At the HSE06-D3(BJ)//r2SCAN+rVV10 level, the reaction HfI* + 3 F* → Hf vacancy + HfF3I(g) at a top Hf atom (originally bonded to already come out onto the surface, 6.3 Å from its site, and has 6 F) on fluorine-terminated m-HfO2(-111) with a F surface density of 18.3 nm⁻² (rebuilt surface geometry, in-plane cell area 1.31 nm²) (remark: not checked against measurements; the surface has many rebuilt forms, and lower ones may exist; the surface is metastable, as it has a lower form) shows an energy required for desorption of the etch product of 2.63 eV.